r2SCAN predicts that In₄NiSr (Cmcm) has a plasma frequency of 4.9 eV, an rms Fermi velocity of 0.77 ×10⁶ m/s, a logarithmic average phonon frequency ω_log of 9.9 meV, an α²F(ω)/ω-weighted RMS phonon energy of 12 meV, an electron-phonon coupling constant λ times mean square phonon energy of 49 meV² and a λ-weighted median phonon energy of 10 meV.
r²SCAN and r²SCAN+rVV10 predicts that ordered Ga₀.₇₅Al₀.₂₅Sb (P-43m) has a static dielectric constant ε_0 of 14.8.
r2SCAN gives AgGaTeSe (I212121) a refractive index for light polarized along the a axis of 2.973, a refractive index for light polarized along the b axis of 2.972 and a refractive index for polarisation parallel to the c-axis of 2.965.
r²SCAN+rVV10 and r²SCAN gives NaSnN (P63mc) (remark: signs depend on the cell's orientation) a d15 of 23.3 pC/N, a d31 of 0.1 pC/N and a d33 of 3.2 pC/N.